First-principles data

Calculations on the (110) facet of Ir₃Ba₂O₈ (C2/m) (11.1 Å film) with hybrid DFT (HSE06) yield an ionization potential of 3.82 eV.
With HSE12s, we obtain for a (100) film of Ba2CdB2O6 (about 8 Å thick, with Ca for the outermost Ba) an ionization potential of 6.55 eV.
Calculations on the (101̄0) facet of CaCsI₃ (R3̄c) (10.0 Å film) with DFT (PBEsol) yield an ionization potential of 6.09 eV.
Calculations on the (010) facet of Au₂CsP (Cmcm) (14.4 Å film) with HSE12s yield an ionization potential of 3.46 eV.
Calculations on the (112̄0) facet of ZnCaPH (R3̄m) (4.0 Å film) with DFT (PBEsol) yield an ionization potential of 4.40 eV.
Calculations on a 2D sheet of BiSeBr (P3m1) (1 layer) with TPSS (remark: doubtful) yield an ionization potential of 6.24 eV.
Calculations on the (11-20) surface of Ba2AuO2I (R-3m) (4.3 Å film) with revTPSS yield an ionization potential of 3.58 eV.
With DFT (r2SCAN), we obtain for the (100) facet of ZnBeGe₂As₄ (I4̄) (11.0 Å film) an ionization potential of 5.28 eV.
Calculations on the (11-20) surface of Hf2N2Se (P63/mmc) (7.2 Å film) with r2SCAN+D3(BJ)-ATM yield an ionization potential of 6.15 eV.
Calculations on a 2D sheet of ordered In₀.₅Ga₀.₅S (Cm) (1 layer) with HSE06+D3 (remark: doubtful) yield an ionization potential of 6.03 eV.
Calculations on a 2D sheet of WSSe (Pm) (1 layer) with HSE06+D3(BJ) yield an ionization potential of 5.75 eV.
Calculations on the (100) facet of Ga₆PAs₅ (C2) (6.0 Å film) with PBEsol+D3(BJ) yield an ionization potential of 5.17 eV.
Calculations on the (112̄0) facet of Zn₃Hg₂Se₂Te₃ (R3m) (6.5 Å film) with hybrid DFT (HSE06) yield an ionization potential of 5.79 eV.
With rev-vdW-DF2, we obtain for the (100) surface of CsLiI2 (P4/nmm) (11.0 Å film) an ionization potential of 5.62 eV.
With HISS+SOC, we obtain for the (112̄0) facet of Cd₂MgSSe₂ (P3m1) (9.7 Å film) an ionization potential of 5.59 eV.
Calculations on the (100) surface of B5P2AsSb2 (C2) (11.5 Å film) with hybrid DFT (HSE06) yield an ionization potential of 5.10 eV.